Rb2NpCl8 (rubidium neptunium chloride) [C2/m]
functional: r2SCAN+U
Cl–Cl nearest-neighbor distance: 2.00 Å
shortest Np–Cl distance: 2.61 Å
shortest Rb–Cl distance: 3.26 Å

Ba3Sr4In intermetallic [P4/mmm]
functional: r²SCAN
⟨q_Bader⟩(Ba): 0.31 e
⟨q_Bader⟩(Sr): 0.25 e
⟨q_Bader⟩(In): -1.92 e

LaScSi (lanthanum scandium silicide) [P4/nmm]
functional: r²SCAN
remark: metallic, and in good metals electrons carry most of the heat
B/G: 1.62
longitudinal acoustic velocity: 5.07 km s⁻¹
S-wave velocity V_S: 2.95 km s⁻¹
average sound velocity: 3.27 km s⁻¹
Debye temperature: 331 K
lower limit of lattice thermal conductivity: 0.70 W/m·K

NbPd4Pt4 intermetallic [I4/mmm]
functional: r²SCAN
Nb 4d partial density of states at the Fermi level per eV per Nb atom: 0.32
Pd 4d partial density of states at the Fermi level per eV per Pd atom: 0.92
Pt 5d partial density of states at the Fermi level per eV per Pt atom: 0.96

Ca2AgGa3Ge4 (calcium silver gallium germanide) [P-4m2]
functional: r²SCAN
formation energy from the elements: -0.3 eV atom⁻¹

KGdTa2O7 (potassium gadolinium tantalum oxide) [P4/mmm], 155Gd Mössbauer spectrum
functional: r²SCAN
Gd isomer shift relative to the SmPd3 source: 0.73 mm/s
Gd quadrupole coupling constant: 2.02 mm/s
V_zz(Gd): 4.59 ×10²¹ V/m²
Gd-site field-gradient asymmetry parameter: 0.00

SnS2 [P63/mmc]
functional: r2SCAN+rVV10
E_above_hull: 26 meV/atom
cohesive energy (E_coh): 3.70 eV atom⁻¹
crystallographic density D_x: 3.92 g cm⁻³
ΔH_f (incl. SOC): -0.490 eV atom⁻¹
experiment: SnS2 (P-3m1): cohesive energy 3.49 eV per atom (heats of formation), formation enthalpy -153.55 kJ/mol (298 K); SnS2 (berndtite, P-3m1): density 4.5 g/cm³ (synthetic)

MnNiGa2 intermetallic [P4/mmm]
functional: r²SCAN
interband imaginary permittivity ε″ at 3 eV: 12
interband imaginary permittivity ε″ at 5 eV: 10